compound, space group, system, method, remark, result, experimental value
Cu1 Ir2, P-3m1, (0001) face, "BEEF-vdW, on RPBE's structures", -, "ΔE_ads of O* (DFT, BEEF-vdW) 0.53 eV; BEEF-vdW adsorption energy of CO -1.91 eV; BEEF-vdW adsorption energy difference E_ads(O) − E_ads(CO) 2.44 eV", -
La2 O7 Pb2, Fd-3m, (111) face, r2SCAN, may be polar, surface energy γ 1.1 J m-2, -
Fe2 N1 Zr4, Fd-3m, -, r2SCAN, -, G-modulus 70 GPa; Young's modulus (Y) 178 GPa, -
S2 Sc2 Se1, Fddd, -, HSE06, -, calculated VBM–CBM gap 1.6 eV, -
Al4 Rh1 Si2 Sr1, P4/mmm, (001) face, r2SCAN, -, surface energy γ 0.9 J m-2, -
AgCuCdSiS4, Pc, -, r2SCAN, -, total magnetic moment per atom 0.0 μ_B/atom, -
C4 Nb5 Ti1, C2/m, (100) face, "RPA, on RPBE's structures", -, CO adsorption energy E_ads calculated within the random-phase approximation (RPA) -4.10 eV, -
Nb3Ni2, I4/mmm, -, r2SCAN+rVV10, -, G-modulus 52 GPa; Young's modulus (Y) 144 GPa, -
Al1 Cr1 La2 O6, P21/c, -, r2SCAN, -, enthalpy of formation -3.4 eV per atom, -
In2 S3 Te2, Cm, non-spin-polarized, r2SCAN, -, enthalpy of formation -0.4 eV per atom, -
Ge2 O6 Si1, Ibam, -, r2SCAN, -, self-trapped hole (STH) level above Ev 2.20 eV; self-trapping energy for holes 0.782 eV, -
niobium(II) sulfide, P-6m2, (10-10) face, r2SCAN, -, surface energy γ 1.2 J m-2, -
Hg1 Mg1 Se4 Zn2, I-42m, -, r2SCAN+rVV10, -, atomic volume 25 A^3/atom, -
germanium(IV) selenide, Fdd2, Ga_{Ge}, "r2SCAN+rVV10, against HSE06's band edges", -, acceptor CTL w.r.t. VBM 0.73 eV; depth ΔE of the deepest defect level from the closer of Ec and Ev 0.73 eV, -
MgZnSeS, P3m1, P on Se's site, "r2SCAN, against HSE06's band edges", -, acceptor CTL w.r.t. VBM 0.99 eV; depth ΔE of the deepest defect level from the closer of Ec and Ev 0.99 eV, -
Cd1 Cu2 Ge1 Se1 Te3, Cm, Se_{i}, "the study of a defect (r2SCAN+rVV10, against HSE06's band edges)", -, "E_form (mid-gap Fermi level, growth conditions favoring the defect) 1.88 eV; midgap interstitial formation energy E_form relative to the elemental phase 1.47 eV", -
Ag3 In3 Mg1, R-3, -, r2SCAN, -, G-modulus 30 GPa; Young's modulus (Y) 78 GPa, -
Hg2 Mg1 Se3, Imm2, -, HSE06, -, calculated minimum direct energy gap 0.97 eV, -
CaNiGe, P4/nmm, -, r2SCAN, -, atomic volume 19 A^3/atom, -
rock-salt zinc monoxide, Fm-3m, -, "derived from r2SCAN, and from the RPA on the lowest face (on RPBE's orbitals, with r2SCAN's relaxation)", -, RPA Griffith toughness 0.576 MPa √m, -
ordered GeTe0.25S0.75, P-1, -, HSE06, -, calculated minimum direct energy gap 1.47 eV, -
N1 Sr1 Ti3, P4/mmm, -, r2SCAN, -, enthalpy of formation 0.0 eV per atom, -
B4 magnesium selenide, -, -, HSE06, -, calculated minimum direct energy gap 3.68 eV, "MgSe (zinc blende, F-43m): band gap 4.05 eV (300 K)"
CaHg3Se4, P-43m, -, r2SCAN+rVV10, -, G-modulus 8 GPa; Young's modulus (Y) 22 GPa, -
silicon(IV) oxide, Ibam, P_{Si}, "the study of a defect (r2SCAN, against HSE06's band edges)", -, "E_form (mid-gap Fermi level, growth conditions favoring the defect) 0.27 eV; mid-gap defect formation energy minimised over sites and allowed chemical potentials 0.27 eV", -
Ti4CN2, Cmcm, -, r2SCAN, -, total magnetic moment per atom 0.0 μ_B/atom, -
BaCrF5, P212121, -, HSE06, -, calculated minimum direct energy gap 5.87 eV; calculated E_gap with SO coupling 5.85 eV, -
Ca2 In1 P3 Pt7, I-4m2, -, r2SCAN, -, total magnetic moment per atom 0.0 μ_B/atom, -
ordered Sr0.75Ca0.25S, Cmmm, (201) face, r2SCAN, -, ionization potential 4.8 eV, -
Fe3 Rh1, Fm-3m, -, r2SCAN, -, largest atom-resolved magnetic moment 3.12 Bohr magnetons; magnetization 2.22 T; Fermi-level spin polarization magnitude 36 %; energy by which FM order is favored over the best competing order 231 meV per magnetic atom, Fe0.75Rh0.25 (alloy): saturation moment per atom 2.39 μB (0 K)
Ni6 W1 Zn1, Cmmm, (011) face, r2SCAN, -, work function 5.1 eV, -
Hf1 N4 Y3, Cmmm, -, r2SCAN, -, "r2SCAN full-QHA average linear CTE at 300 K 8.1 ppm/K; proportion of the positive part of the thermal expansion coefficient α at 300 K cancelled by phonons with Grüneisen parameter γ < 0, from the r2SCAN functional 0.00 %", -